Computed values

| crystal | symmetry | case | functional | remark | result |
|---|---|---|---|---|---|
| Si-alloyed polar Pca2₁ Hf₀.₅Zr₀.₅O₂ with Si on 6.25% of cation sites | - | fully relaxed Hf₁₅Zr₁₅Si₂O₆₄ supercell, one special quasi-random structure | LDA | - | mean static permittivity (at fixed strain) 25.1; static permittivity along the long axis a (at fixed strain) 19.1; static permittivity along b (at fixed strain) 27.6; static permittivity along the polar axis c (at fixed strain) 28.5 |
| gaseous tetrakis(diethylamido)zirconium (Zr(NEt2)4) | - | Zr atom (bonded to 4 N), single molecule in vacuum | r2SCAN+rVV10 | - | shortest bond length Zr-N 2.06 Å; longest bond length Zr-N 2.08 Å |
| interstitial H in amorphous In-Ga-Zn oxide (In:Ga:Zn = 2:1:2) | - | 161-atom sample no. 7, Fermi level at the conduction band minimum, against ½H2 | HSE06 (relaxed in HSE06) | a learned potential made the glass; not checked against measurements | formation energy at the most stable site (charge +1) -1.33 eV; formation energy at the most stable site (charge -1, counting only the hydride at -1) 0.75 eV |
| AlH₃Cl* dissociation to AlH₃* + Cl* at the (111) surface of iridium | - | - | r2SCAN+rVV10//rev-vdW-DF2 | the same calculation in rev-vdW-DF2 missed its lab check; a bond is so stretched that an adsorbate may be little more than its pieces; the barrier may be far too high, as the path may not begin at the reactant's lowest pose | activation barrier from the adsorbed reactant 1.46 eV |
| Cu | Fm3̄m, #225 | [11̄2] step on the (110) surface, no reconstruction, monolayer-high, from the (13 11 1̄) vicinal surface with 12.4 Å wide terraces | PBEsol | - | lowering of the step energy by relaxation (per period) 20 meV; number of missing neighbours per period (within 3.03 Å, beyond the terraces') 1; step period 4.37 Å; step height 1.26 Å |
| (0001) surface of graphite | - | one impact of a neutral 48 eV Ar atom, incident along the normal, aimed at a point 0.1 Å from the highest C atom, on a line that passes 0.10 Å from C at the top and 1.36 Å from C at the top, slab at 0 K, at the moment of the greatest force on the projectile | RPBE on r2SCAN geometries | not checked against measurements; one trajectory, not a mean | potential energy (relative to the slab at rest and the projectile far away) 22.33 eV |
| clean W(110) surface | - | ZrCl4 adsorbed on a full inhibitor layer of (dimethylamino)trimethylsilane (bound by SiMe3(NMe2) → SiC5H14N* + ½ H2; 2.0 per nm²), surface cell area 1.48 nm² | r2SCAN+rVV10 | not checked against measurements; the inhibitors move aside, over an unknown barrier | molecular adsorption energy (negative if bound) -1.77 eV |
| amorphous SiO2 with 4.1 OH per nm² | - | reaction O-H* + SiH3(NSi2H6) → O-SiH2(NSi2H6)* + H2 (first ligand exchange), 1.45 nm² cell | transition-state theory on r2SCAN+rVV10 | this method missed its lab check on barriers; one patch of a glass that a learned potential made | log10 of the rate of crossing the barrier in s⁻¹ (from the gas at 1 Torr, per free site, 100 °C) -9.0; log10 of the rate of crossing the barrier in s⁻¹ (from the gas at 1 Torr, per free site, 200 °C) -7.3; log10 of the rate of crossing the barrier in s⁻¹ (from the gas at 1 Torr, per free site, 300 °C) -6.2; log10 of the rate of crossing the barrier in s⁻¹ (from the gas at 1 Torr, per free site, 400 °C) -5.3; log10 of the rate constant of crossing the barrier in s⁻¹ (from the adsorbed state, 100 °C) -5.1; log10 of the rate constant of crossing the barrier in s⁻¹ (from the adsorbed state, 200 °C) -1.6 |
| Al(N(CH₃)₂)F₂* decomposition to Al(N(CH₃)₂)F* + F* over the Al/Co-terminated (110) surface of CoAl | - | - | rev-vdW-DF2 | this method missed its lab check; no saddle was found on the path | energy of the proposed path's top above the adsorbed reactant 0.66 eV; energy of the proposed path's top relative to the gas-phase reactant -1.57 eV |
| gas-phase dissociative electron attachment e⁻ + Al(nBu)Cl2 → Al(nBu)Cl + Cl⁻ | - | - | ωB97M-V//ωB97X-D3(BJ) | not checked against measurements | thermochemical threshold energy at 0 K 1.64 eV |
| InGaZnO₄ in the amorphous state | - | O atom (bonded to 2 In and 2 Zn; 2.62 Å from the defect) at an O vacancy (charge +2; the missing O was bonded to 1 In, 2 Ga and 1 Zn; nearest metals Ga at 2.2 Å, Ga at 2.2 Å, In at 2.3 Å, Zn at 2.7 Å and In at 3.3 Å) | LAK on r2SCAN geometries | such values missed their lab check; a learned potential made the glass | quadrupole coupling C_Q of ¹⁷O 1.43 MHz |
| tetragonal (P42/nmc) ZrO2 with Gd on 6.25% of the cation sites and Nb on 6.25% of the cation sites | - | stress-free, one quasi-random Zr28Gd2Nb2O64 cell | r2SCAN | not checked against measurements | shortest edge of the pseudocubic cell 5.106 Å; middle edge of the pseudocubic cell 5.119 Å; longest edge of the pseudocubic cell 5.237 Å |
| gaseous C4H2 | - | name: butadiyne | CCSD(T)//ωB97X-D3(BJ) | not checked against measurements; the ion is at best metastable | anion vertical detachment energy 0.49 eV |
| Si | Fd3̄m, #227 | ordered substitutional alloy with O occupying 1/16 of the Si sites, (111)[112̄] shear deformation of neutral Imm2-Si₁₅O, remaining stresses relaxed to zero | RPBE | the cell distorts with no load, and only one orientation of that was followed | true shear stress (at 21% shear strain) 6.12 GPa; true shear stress (at 24.5% shear strain) 6.39 GPa; true shear stress (at 28% shear strain) 6.47 GPa; true shear stress (at 31.5% shear strain) 6.44 GPa; true shear stress (at 35% shear strain) 5.78 GPa |
| Al(CH₃)₃ adsorbed on the Ru (0001) facet | - | - | r2SCAN+rVV10//rev-vdW-DF2 | the same calculation in rev-vdW-DF2 missed its lab check; some starts fell apart, so it may be short-lived | adsorption energy (negative if bound) -2.34 eV; formation energy (against Al(s), CH4(g) and H2(g)) -0.16 eV |
| amorphous HfO₂ surface bearing 6.7 OH groups per nm² | - | reaction O-[C3H9Si]* + HfI4 → O-HfI3* + [C3H9Si]I at a full inhibitor layer of (dimethylamino)trimethylsilane (bound by SiMe3(NMe2) + H* → SiC3H9* + C2H7N; 2.5 per nm²), surface cell area 1.19 nm² | ωB97M-V//r2SCAN+rVV10 | not checked against measurements; from a constrained structure, not a true saddle; one patch of a glass that a learned potential made | transition-state energy (relative to the separated reactants) -0.55 eV; activation barrier (from the adsorbed state) 0.91 eV |
| HfGa2 | I41/amd | r2SCAN structure | PBEsol | - | product ρλ of resistivity and mean free path (constant mean free path, along a) 15.4 ×10⁻¹⁶ Ω m²; product ρλ of resistivity and mean free path (constant mean free path, along c) 25.7 ×10⁻¹⁶ Ω m²; product ρλ of resistivity and mean free path (constant mean free path, from the conductivity's mean over directions) 17.8 ×10⁻¹⁶ Ω m² |
| In₂O₃ in the amorphous state | - | O atom (bonded to 3 In; 3.03 Å from the defect) at an O vacancy holding two H (charge 0; as two H on metals; the missing O was bonded to 4 In; nearest metals In at 2.0 Å, In at 2.2 Å, In at 2.3 Å, In at 2.6 Å and In at 3.7 Å) | LAK on r2SCAN geometries | such values missed their lab check; a learned potential made the glass | quadrupole coupling C_Q of ¹⁷O 3.58 MHz |
| In-Ga-Zn oxide (amorphous, 3:1:1 metal atomic ratio) | - | In atom (neighbours O at 2.11, 2.11, 2.18, 2.21 and 2.31 Å; nearest metal Zn at 3.07 Å; 1.97 Å from the defect) with the most spin in its sphere at an O vacancy (charge +1; the missing O was bonded to 3 In; nearest metals In at 2.0 Å, In at 2.1 Å, In at 2.3 Å, In at 3.3 Å and Ga at 3.6 Å) | LAK on r2SCAN geometries | not checked against measurements; a learned potential made the glass; it may ionize in a larger cell; the isotropic part lacks core polarization; this form is never the stable one in HSE06 | isotropic ¹¹⁵In hyperfine coupling 1245 MHz; principal ¹¹⁵In hyperfine value (smallest in size) 1200 MHz; principal ¹¹⁵In hyperfine value (middle in size) 1205 MHz; principal ¹¹⁵In hyperfine value (largest in size) 1330 MHz |
| I-atom loss on electron ionization of gaseous BiI₂ (products: BiI⁺ + I + 2 e⁻) | - | - | ωB97M-V//ωB97X-D3(BJ) | not checked against measurements | thermochemical threshold energy at 0 K 9.46 eV |
| vanadium on Mo's site in free-standing monolayer 2H-MoS₂ | - | - | HSE06 | a hybrid suits the metal reservoir poorly; a lower bound, as the guest's own compounds aren't counted; not checked against measurements | formation energy when neutral (Mo-rich, with V from bcc V) 0.28 eV; formation energy when neutral (S-rich, with V from bcc V) -2.64 eV |
| In-Ga-Zn oxide (amorphous, 1:3:2 metal atomic ratio) | - | Ga atom (bonded to 4 O; 3.67 Å from the defect) at interstitial H (charge -1; as a hydroxyl; nearest metals Ga at 2.4 Å, Zn at 2.5 Å, In at 3.1 Å, Ga at 3.4 Å and Zn at 3.7 Å) | r2SCAN | such values missed their lab check; a learned potential made the glass; it may ionize in a larger cell; metals trap two of the electrons, and in HSE06 such forms are almost never as stable as charge +1 | quadrupole coupling C_Q of ⁷¹Ga -10.3 MHz; field-gradient asymmetry η 0.47 |
| pristine TiN(100) | - | inhibitor layer of methanesulfonic acid (bound by MeSO3H → CH3SO3* + ½ H2), surface cell area 1.78 nm² | rev-vdW-DF2//r2SCAN+rVV10 | r2SCAN+rVV10 missed its lab check on layers' densities and losses; its electronic state is in doubt | reaction energy per added molecule (from 5.6 to 6.2 per nm²) 3.76 eV |
| zinc-blende GaP | - | interstitial Si atom (Siᵢ), charge state +2 | PBEsol | from a small supercell, whose images affect the defect strongly | on-site force constant of Si (in any direction) 8.5 eV/Å² |
| isolated neutral Se–Ba atom pair | - | lowest of the calculated electronic states | scalar-relativistic r2SCAN | - | energy of the next electron configuration found above the lowest (0.5 Å apart) 0.15 eV; energy of the next electron configuration found above the lowest (0.7 Å apart) 0.06 eV; energy of the next electron configuration found above the lowest (0.8 Å apart) 0.72 eV; energy of the next electron configuration found above the lowest (0.9 Å apart) 0.70 eV; energy of the next electron configuration found above the lowest (1 Å apart) 0.65 eV; energy of the next electron configuration found above the lowest (1.1 Å apart) 0.59 eV |
| polar o-ZrO₂ co-doped on the cation sublattice with Lu (12.5%) and Nb (12.5%) | - | fully relaxed Zr₂₄Lu₄Nb₄O₆₄ supercell, one special quasi-random structure | r2SCAN+rVV10 | - | mean Born effective charge of Lu 3.94 e; mean Born effective charge of Zr 5.41 e; mean Born effective charge of Nb 6.28 e; mean Born effective charge of O -2.67 e |
| layered hexagonal (held flat) GaN with Lu on 16.7% of the cation sites | - | clamped to the wurtzite phase's (0001) plane at -1% biaxial strain, one quasi-random Ga40Lu8N48 cell | HSE06 on r2SCAN+rVV10 geometries | this method missed its lab check | calculated band gap (counting any defect levels) 3.0 eV |
| indium gallium oxide (amorphous, 1 In per 5 Ga) | - | O atom (bonded to 1 In and 2 Ga; 2.53 Å from the defect) at an O vacancy (charge 0; the missing O was bonded to 3 Ga; nearest metals Ga at 1.4 Å, Ga at 1.5 Å, Ga at 2.3 Å, Ga at 2.7 Å and Ga at 3.4 Å) | HSE06 on r2SCAN geometries | such values missed their lab check; a learned potential made the glass; includes a lasting rearrangement of the glass | quadrupole coupling C_Q of ¹⁷O 4.38 MHz |
| RuAl | Pm3̄m, #221 | substitutional Au on the Al site (Au_Al) | r2SCAN | - | Bader charge of Au -0.58 e; magnetic moment of Au 0.0 μB; relaxation volume 5.0 Å³; shortest Au-Ru distance 2.62 Å; shortest Au-Al distance 3.00 Å |
| monoclinic (P21/c) HfO2 with La on 6.25% of the cation sites, Ce on 3.12% of the cation sites and compensating vacancies on 1.56% of the O sites | - | stress-free, one quasi-random Hf29La2CeO63 cell | r2SCAN+rVV10 | not checked against measurements | shortest edge of the pseudocubic cell 5.128 Å; middle edge of the pseudocubic cell 5.231 Å; longest edge of the pseudocubic cell 5.272 Å |
| dissociation step NH(a) → H(a) + N(a) on CsCl-type RuSi(110) terminated by both Ru and Si | - | - | optB88-vdW//rev-vdW-DF2 | not checked against measurements | reaction energy (each species adsorbed separately) 0.62 eV |
| Cl-atom loss on electron ionization of gaseous SeCl(SH) (products: Se(SH)⁺ + Cl + 2 e⁻) | - | - | PBE0-D3(BJ)//ωB97X-D3(BJ) | not checked against measurements; a ground state's spin is unsure | thermochemical threshold energy at 0 K 11.48 eV |